First-principles data

Formula, Space group, Case, Theory, Result
NbGa₂Al, "I4/mmm, No. 139", (101) facet, DFT (r2SCAN), surface formation energy 1.67 J m⁻²
Sr₈Ca₇CrO₁₆, "Cm, No. 8", -, r²SCAN0, E_form -2.96 eV atom⁻¹